We ran ωB97M-V//ωB97X-D3(BJ) on the gas-phase dissociation CuCp(PF3)⁻ → Cu(PF3)⁻ + Cp (remark: not checked against measurements) and found that its 0 K dissociation energy is 2.80 eV. When a Ga atom (bonded to 4 N at 1.94 to 1.95 Å; 6.1 Å into the GaN from the interface at the Ga face (0001) of GaN) in a stack of Al2O3 on GaN(0001) is calculated with r2SCAN ΔSCF on HSE06 geometries (remark: atoms' shifts narrowly missed their lab check; one small model of the interface; the glass has partly ordered), the Ga 2p chemical shift from the average binding energy in the bulk-like region of the GaN is 0.00 eV. When an isolated pair of neutral H and La atoms (lowest electronic state found, head-on collision, by centre-of-mass energy) is calculated with scalar-relativistic ωB97M-V (remark: not checked against measurements), the minimum internuclear distance at a collision energy of 1000 eV is 0.2164 Å and the minimum internuclear distance at a collision energy of 3000 eV is 0.116 Å. We ran r2SCAN-D4/SMD//B3LYP-D4 with no outer waters and a literature proton hydration energy on the acid ionization of [CeF(H2O)7]³⁺ in water to H⁺ and the conjugate base [CeF(OH)(H2O)6]²⁺ (remark: the same calculation in ωB97M-V/SMD missed its lab check; the method's mean absolute error on like measurements is 4.0 log units) and found that its acid dissociation constant (pKa) at 25 °C is -6.0. When a two-atom system of uncharged Ta and Os in free space (lowest-energy electronic solution found) is calculated with scalar-relativistic r2SCAN, the E_HOMO at R = 0.45 Å is -3.41 eV, the E_HOMO at R = 0.5 Å is -3.60 eV, the E_HOMO at R = 0.6 Å is -3.12 eV, the E_HOMO at R = 0.7 Å is -3.11 eV, the E_HOMO at R = 0.8 Å is -3.58 eV and the E_HOMO at R = 0.9 Å is -3.54 eV. We ran r2SCAN on a free-standing 0.69 nm thick (111) film of Al (Fm-3m) (3 atomic layers, with 7.3 H atoms/nm² adsorbed in an ordered layer on the top face, 300 K, current along [1-21]) (remark: not checked against measurements; the adsorbed layer is unstable against desorbing as molecules) and found that its ballistic conductance per unit width at E − EF = -0.2 eV is 7.59 G₀/nm, its ballistic conductance per unit width at E − EF = -0.1 eV is 8.30 G₀/nm, its ballistic conductance per unit width at E − EF = +0.1 eV is 7.51 G₀/nm and its ballistic conductance per unit width at E − EF = +0.2 eV is 8.04 G₀/nm. When Cu incorporated on the B sublattice in c-BN (in its lowest form at each charge) is calculated with r2SCAN (remark: not checked against measurements), the lowest eigenvalue of the elastic dipole tensor in charge state 0 (positive for lattice expansion) is 17.5 eV, the intermediate eigenvalue of the elastic dipole tensor in charge state 0 (positive for lattice expansion) is 18.2 eV and the largest principal value of the elastic dipole tensor in charge state 0 (positive for lattice expansion) is 28.5 eV. When the gas-phase dissociative electron attachment e⁻ + SnH2(NMe2) → SnH(NMe2)⁻ + H is calculated with CCSD(T)//ωB97X-D3(BJ) (remark: not checked against measurements), the thermochemical threshold at 0 K is 0.83 eV. We ran PBEsol ΔSCF on r2SCAN+rVV10 geometries on a surface Si atom (bonded to 3 Si, and to O of the adsorbate; 0.5 Å below the adsorbate-free surface's top heavy atom) beside intact adsorbed Cr(CO)6 on bare Si(100) in the p(2×2) buckled-dimer reconstruction (adsorbed at a surface density of 0.85 × 10¹⁴ per cm²) (remark: its lab check passed, but had no case like this) and found that its Si 2p3/2 core-level binding energy (CLBE, from the surface's pre-adsorption vacuum level, aligned to one measured peak) is 104.94 eV and its Si 2p3/2 binding energy shift relative to the substrate peak is 0.60 eV. We ran B2GP-PLYP-D3(BJ)//ωB97X-D3(BJ) on gaseous P(NH2) (name: amidophosphorus) (remark: not checked against measurements) and found that its vertical detachment energy of the anion is 0.53 eV. When one Pt atom on free-standing pristine monolayer 1T-ZrS2 is calculated with RPBE on r2SCAN+rVV10 geometries (remark: the same calculation in r2SCAN+rVV10 missed its lab check; may not be converged), the saddle-point energy for permeation relative to the free atom is -1.83 eV. When an O atom (bonded to 2 In and 1 Ga; 2.78 Å from the defect) at an O vacancy holding two H (charge 0; as two H on metals; the missing O was bonded to 3 In and 1 Zn; nearest metals In at 2.1 Å, In at 2.2 Å, Zn at 2.3 Å, In at 3.1 Å and In at 3.2 Å) in amorphous indium gallium zinc oxide with an atomic ratio of In:Ga:Zn = 10:1:1 is calculated with HSE06 on r2SCAN geometries (remark: such values missed their lab check; a learned potential made the glass), the oxygen-17 quadrupolar coupling C_Q is 4.71 MHz. We ran G0W0@r2SCAN + r2SCAN relaxation energies on Si on F's site in rhombohedral YOF (R-3m) (remark: a charge may not be stable; the host's gap may be too narrow; the carriers probably lie mostly on the host's atoms; not converged with the cell's size; not checked against measurements) and found that its trap level Et − Ev (2−/3−) is 6.13 eV. We ran rev-vdW-DF2 on substitutional Cu at a top-layer Si site of the Si-terminated TaSi2(10-12) surface (remark: metastable, as a structure with a displaced host atom lies lower) and found that its height of the copper atom over the uppermost atoms of the pristine surface is 0.03 Å, its Cu displacement from the ideal lattice site is 0.13 Å, its closest copper–silicon contact distance is 2.51 Å, its closest copper–tantalum contact distance is 2.64 Å, its Bader net atomic charge Q(Cu) is -0.32 e and its maximum host-atom displacement Δr_max is 0.06 Å. We ran B3LYP-D4/C-PCM on the second intermediate in the aqueous oxidation of the Si-Si bond of Si(SiH3)2F-SiH3 (a cluster model of silicon) by HO2⁻ (3 further explicit waters, etchant at 1 mol/L, multistep oxidation; at this point: with the bond whole) and found that its silicon–silicon separation along the bond to the leaving group is 2.373 Å. We ran r2SCAN on H trapped at a vacancy in hexagonal Ti (P6_3/mmc) (H at a site neighboring 5 Ti) and found that its shortest H-Ti interatomic distance is 1.95 Å, its separation between H and the nearest non-vacant Ti site of the ideal lattice is 1.95 Å and its d(H–nearest vacant Ti site) is 2.2 Å. We ran r2SCAN on an O vacancy (charge +1; the missing O was bonded to 4 In; nearest metals In at 2.2 Å, In at 2.3 Å, In at 2.5 Å, In at 2.7 Å and Ga at 3.3 Å) in amorphous indium gallium zinc oxide with an atomic ratio of In:Ga:Zn = 4:1:1 (remark: not checked against measurements; a learned potential made the glass; it may ionize in a larger cell; this form is never the stable one in HSE06) and found that its rms EPR linewidth ΔB_rms (whole pattern, In, Ga and H hyperfine structure) is 192.1 mT, its rms width of the whole ESR spectrum from In, Ga and H hyperfine coupling with the dominant nucleus omitted is 139.2 mT and its spin delocalization (participation ratio, fraction of the ~170-atom cell) is 0.106. When a two-atom system of uncharged He and Ni in free space (pair potential normalized to the Coulomb repulsion of the bare nuclei, lowest electronic state obtained) is calculated with scalar-relativistic r2SCAN (remark: not checked against measurements), the screening function χ at an internuclear separation of 1.2 Å is 0.00385, the screening function χ at an internuclear separation of 1.3 Å is 0.00268, the screening function χ at an internuclear separation of 1.4 Å is 0.00201, the screening function χ at an internuclear separation of 1.5 Å is 0.00149, the screening function χ at an internuclear separation of 1.6 Å is 0.00114 and the screening function χ at an internuclear separation of 1.8 Å is 0.000786. When c-CeO2(110) (fluorite, Fm-3m, free-standing slab, 8 cation layers) (relaxed in-plane lattice parameters, as-cut surface areas, clean surfaces) is calculated with one-shot HSE06 on r2SCAN+rVV10 orbitals and geometries (remark: not checked against measurements; one-shot gaps come out too wide in this compound; the k-mesh can miss a band edge), the EA (average of both surfaces) is 1.63 eV and the theoretical energy band gap (counting any surface states) is 4.20 eV. When polar orthorhombic (Pca21) ZrO2 with N on 3.12% of the anion sites and compensating vacancies on 1.56% of the O sites ((001) film at -2% biaxial strain, Zr32O61N2 cell) is calculated with r2SCAN+rVV10, the mean net Bader charge of Zr is 2.67 e, the mean net Bader charge of O is -1.35 e and the mean net Bader charge of N is -1.68 e. We ran B2GP-PLYP-D3(BJ)//ωB97X-D3(BJ) on gaseous AlMe(NiPr2) (name: (diisopropylamido)(methyl)aluminium) (remark: not checked against measurements) and found that its IP_vert is 6.77 eV, its AIE is 5.50 eV, its vertical EA is 0.53 eV, its EA_ad is 0.88 eV and its vertical detachment energy of the anion is 1.18 eV. When Cu(Ti) in rutile (TiO2) (charge -2, spin 1/2, about C2h symmetry, nucleus: O with 2 Ti at 1.85 to 1.94 Å and 1 Cu at 1.97 Å, 1.97 Å from the atom with the most spin, mean of 2 alike) is calculated with HSE06, the integrated p spin density inside the atomic PAW sphere is 0.052 electrons. When the etch step (*N)2(*NH)SnF + HF(g) → (*N)2SnF2···*NH2 (HF adding across the Sn-N back bond (to *NH); Sn in place of the reacting Si atom) on β-Si3N4(0001) (NH2: 6.0 nm⁻², NH: 6.0 nm⁻²) (computational cell spanning 1.50 nm² in the surface plane) is calculated with HSE06-D3(BJ)//r2SCAN+rVV10 (remark: r2SCAN+rVV10 missed its lab check on barriers; the saddle may be that of another motion), the forward barrier from the adsorbed state is 0.73 eV, the transition-state energy relative to the separated reactants is 0.01 eV and the reverse barrier height is 1.07 eV. We ran scalar-relativistic Hartree-Fock on a two-atom system of uncharged Rb and Au in free space (lowest-energy state found, with respect to the isolated atoms) (remark: not checked against measurements) and found that its E_int at R = 2.4 Å is 0.418 eV. We ran LAK ΔSCF on r2SCAN geometries on an In atom (neighbours O at 2.13, 2.17, 2.19, 2.20 and 2.26 Å; H at 1.97 Å; nearest metal Zn at 3.14 Å; 1.97 Å from the defect) at an O vacancy holding one H (charge +1; as H on metal; the missing O was bonded to 3 In and 1 Ga; nearest metals In at 2.1 Å, In at 2.2 Å, Ga at 2.3 Å, In at 2.3 Å and Ga at 3.3 Å) in InGaZnO4 with an amorphous structure (remark: not checked against measurements; a learned potential made the glass; without the cell's charged background, about 0.2 eV higher per unit of positive charge) and found that its core-electron binding energy shift ΔCEBE of In 3d from the In mean in the defect-free film is 0.09 eV. When Fe on Hf's site in monoclinic HfO2 (P21/c) (net spin 6 μB at charge +2 and 5 μB at charge +1) is calculated with HSE06 + one-dimensional multiphonon theory (remark: the same atoms are lower as another defect; the spin is unsure; the host also self-traps holes; such values missed their lab check badly, and real capture can be far faster), the hole capture cross-section σp at 300 K via direct multiphonon emission, defect charge q = +1 before capture is 1e-19 cm², the hole capture cross-section σp at 150 K via direct multiphonon emission, defect charge q = +1 before capture is 1.1e-21 cm², the hole capture cross-section σp at 450 K via direct multiphonon emission, defect charge q = +1 before capture is 8.4e-19 cm², the nonradiative hole capture coefficient at 300 K, direct multiphonon emission, for a centre initially in charge state +1 is 6.7e-13 cm³/s and the apparent activation energy Eσ for hole capture at charge +1, from the cross-section near 300 K is 0.15 eV. When Ga_In-H complex near the a-HfO2/a-In2O3 interface (3.1 Å into the a-In2O3 from interface 1) is calculated with HSE06 (remark: one site in one model), the total spin magnetic moment (q = +1) is 0.00 μ_B. When an ordered monolayer of the carboxylic acid C13H26O2 (R-COOH → RCOO* + H*, R = dodecyl, H* on a surface anion) on (001) face of bare monoclinic WO3 (3.69 × 10¹⁴ molecules/cm², 2 per cell) is calculated with BEEF-vdW on rev-vdW-DF2 geometries (remark: this kind of calculation missed its lab check; such changes were mostly too negative; protons moved, so the layer isn't quite the equation's product), the WF shift vs. uncoated substrate (flat-band vacuum-level step) is -1.90 eV. We ran r2SCAN-D4//ωB97X-D3(BJ) on the reaction Ir(CO)3(NO)(g) + e⁻ → Ir(CO)3(g) + NO⁻(g) (remark: not checked against measurements) and found that its thermochemical threshold at 0 K is 2.08 eV. We ran r2SCAN+rVV10//rev-vdW-DF2 on Al(CH3)3 adsorbed on Al-terminated θ-CuAl2(001) precovered with 4.1 CH3 per nm² (1.46 nm² cell) (remark: the same calculation in rev-vdW-DF2 missed its lab check on clean surfaces; the surface itself rearranges) and found that its energy of adsorption (negative = exothermic) is -1.19 eV and its change in adsorbate binding energy from the clean surface (positive = weakened, negative = strengthened) is -0.05 eV. When a pseudomorphic Rh overlayer on Pd(100) is calculated with r2SCAN+rVV10, the film strain from lattice mismatch, own FCC (100) reference (+ = tensile, − = compressive) is 2.7 %. When single Cs atom on freestanding monolayer 1H-WS2 with a V_W defect is calculated with r2SCAN+rVV10 (remark: this method missed its lab check), the maximum binding energy over all sites, relative to the free atom (positive = bound) is 3.59 eV, the saddle-point energy for permeation relative to the free atom is 2.64 eV, the energy change on moving one Cs atom from the bulk to its most stable site is -2.81 eV, the transition-state energy for passing through the sheet, relative to bulk Cs is 3.42 eV, the energy of the lowest-energy site referenced to the adatom on the pristine sheet is -1.90 eV and the energy relative to an adatom on the pristine sheet at the transition state for passing through is 4.33 eV.